First-principles data

## Ca1 Cr1 Mn1 P2 (I-4m2, tetragonal)
GGA-PBEsol results
lattice constant a: 3.826 Å
lattice constant c: 10.07 Å

## ordered Sn0.5Ge1.5O3 (R3, rhombohedral)
MACE-MPA-0 (machine-learned potential) results
remark: doubtful: it includes the strain energy of another functional's geometry
energy of mixing from Sn2O3 and Ge2O3 in the R-3 structure: 59.84 meV/atom

## Ag1 Ba1 F6 (R-3m, rhombohedral)
r²SCAN results
calculated band gap: 0.0 eV

## Cu4 Mo1 Pt5 (P4/mmm, tetragonal)
PET-OMAD-S (machine-learned potential) results
lowest optical phonon at the zone centre (negative if imaginary): 41.23 cm⁻¹

## Br6 Li2 Mn1 Tl1 (P-1, triclinic), (100) surface plane, slab thickness = 5.2 Å
HSEsol results
remark: doubtful: the cells may differ in a second way, such as a distortion that only some of them made, so their differences needn't come from the stated change
calculated band gap: 0.7 eV

## Al1 B1 Nb4 (P4/mcc, tetragonal), neutral N interstitial, 24-atom simulation cell
rSCAN results
density of states within about 0.4 eV of the Fermi level: 0.490 states/eV per atom

## SnSb2Te4 (R-3m), Cd substituting for Sn, 1 in 4
SevenNet-l3i5 (machine-learned potential) results
remark: doubtful: it includes the strain energy of another functional's geometry
substitution energy: -0.1 eV

## Pd2Cu3Ga8 (Cmmm)
optPBE-vdW results
density of states within about 0.4 eV of the Fermi level: 0.310 states/eV per atom

## CoNi2 (Immm), neutral Co vacancy, 27-atom cell
r²SCAN results
density of states within about 0.4 eV of the Fermi level: 0.971 states/eV per atom
spin polarisation near the Fermi level: -70.98 %
net spin moment of the cell: 27.95 μB
largest spin moment on one atom: 2.083 μB

## C1 Si3 (Cmcm, orthorhombic), (001) surface plane, slab thickness = 5.0 Å
MACE-MPA-0 (machine-learned potential) results
surface energy: 1.3 J/m2

## Rb3 S2 Se2 Ta1 (Fmm2, orthorhombic), As incorporated on the S sublattice, 12.5% As doping
HSE results
calculated widest gap near the Fermi level: 1.456 eV
calculated gap between filled and empty levels: 0.924 eV
net spin moment of the cell: 1 μB
largest spin moment on one atom: 0.384 μB

## Bi1 Ga2 Ge1 (I-42d, tetragonal), (110) surface plane, slab thickness = 4.2 Å
r²SCAN results
work function: 4.3 eV

## Al2 Ga1 In3 P6 (Pm, monoclinic), neutral Ga antisite on the Al site (site 1 of 2), relative to the pure elements, supercell of 24 atoms
r²SCAN results
formation energy: 0.5 eV

## As4 Au2 La3 (C2/m, monoclinic), (110) surface plane, slab thickness = 7.9 Å
vdW-DF3-opt2 results
remark: doubtful: it includes the strain energy of another functional's geometry
surface energy: 1.0 J/m2

## Y5Zn (P4/mmm), (110) surface, 5.0 Å film
GGA-PBEsol results
work function: 3.0 eV

## As2 B1 Ga2 Sb1 (Imm2, orthorhombic), (100) surface plane, slab thickness = 3.9 Å
HSEsol+SOC results
calculated smallest direct gap: 2.177 eV